First-principles data

Calculations on a (121) slab of MnCo4 (I4/m) with r2SCAN yield an energy of oxygen adsorption with the regularized-restored SCAN (r²SCAN) functional of -0.622 eV.
Calculations on a (010) slab of sylvanite AgAuTe4 with r2SCAN yield an energy of oxygen adsorption with the regularized-restored SCAN (r²SCAN) functional of 2.069 eV, an adsorption energy of OOH calculated with the r²SCAN functional of 4.58 eV and a r²SCAN adsorption energy difference ΔE_O − ΔE_OOH of -2.51 eV.
Calculations on the (301) surface of Pt4Ag5 (I4/mmm) (slab: large) with r2SCAN yield an energy of oxygen adsorption with the regularized-restored SCAN (r²SCAN) functional of 1.24 eV.
Calculations on a (011) slab of orthorhombic NiGe (Pnma) with r2SCAN yield an energy of oxygen adsorption with the regularized-restored SCAN (r²SCAN) functional of 0.62 eV, an energy of nitrogen adsorption with the regularized-restored SCAN (r²SCAN) functional of 1.18 eV and a r2SCAN adsorption energy of N relative to that of O of 0.558 eV.
With r2SCAN, we obtain for a (01-11) slab of Pt2In3 (P-3m1) an energy of oxygen adsorption with the regularized-restored SCAN (r²SCAN) functional of 1.39 eV, an adsorption energy of CO calculated with the r²SCAN functional of -1.01 eV and a r²SCAN adsorption energy difference ΔE_O − ΔE_CO of 2.406 eV.
With r2SCAN, we obtain for a (301) slab of MnAu8 (I4/mmm) (slab: large) an energy of oxygen adsorption with the regularized-restored SCAN (r²SCAN) functional of 1.12 eV.
Calculations on a (20-21) slab of ScFe3Si2 (P6/mmm) with r2SCAN yield an energy of oxygen adsorption with the regularized-restored SCAN (r²SCAN) functional of -2.067 eV.
Calculations on a (110) slab of full-Heusler Fe2VSi with r2SCAN yield an energy of oxygen adsorption with the regularized-restored SCAN (r²SCAN) functional of -1.51 eV, an energy of nitrogen adsorption with the regularized-restored SCAN (r²SCAN) functional of -1.30 eV and a r2SCAN adsorption energy of N relative to that of O of 0.21 eV.
With r2SCAN, we obtain for a (0001) slab of Mn3Fe2Ge3 (P6_3/mcm) an energy of oxygen adsorption with the regularized-restored SCAN (r²SCAN) functional of -0.487 eV.
With r2SCAN, we obtain for a (001) slab of Ti5GeSi2 (I4/mcm) an energy of oxygen adsorption with the regularized-restored SCAN (r²SCAN) functional of -2.999 eV.
With r2SCAN, we obtain for a (010) slab of Mn3FeGe2 (Ibam) an energy of oxygen adsorption with the regularized-restored SCAN (r²SCAN) functional of 0.13 eV, an energy of carbon adsorption with the regularized-restored SCAN (r²SCAN) functional of 3.09 eV and a r2SCAN adsorption energy of C relative to that of O of 2.96 eV.
Calculations on a (001) slab of Mn2FeGe3 (Cmmm) with r2SCAN yield an energy of oxygen adsorption with the regularized-restored SCAN (r²SCAN) functional of -0.534 eV.
With r2SCAN, we obtain for a (110) slab of ZrTaTc2 (Fm-3m) an energy of oxygen adsorption with the regularized-restored SCAN (r²SCAN) functional of -2.346 eV.
Calculations on the (001) surface of SrAg2Bi2 (P4/nmm) (slab: large) with r2SCAN yield an energy of oxygen adsorption with the regularized-restored SCAN (r²SCAN) functional of -0.24 eV.
With r2SCAN, we obtain for a (301) slab of AgAl8 (I4/mmm) an energy of oxygen adsorption with the regularized-restored SCAN (r²SCAN) functional of -2.209 eV.
With r2SCAN, we obtain for a (10-14) slab of RbYSe2 (R-3m) (slab: large) an energy of oxygen adsorption with the regularized-restored SCAN (r²SCAN) functional of 1.358 eV, an adsorption energy of OOH calculated with the r²SCAN functional of 4.07 eV and a r²SCAN adsorption energy difference ΔE_O − ΔE_OOH of -2.72 eV.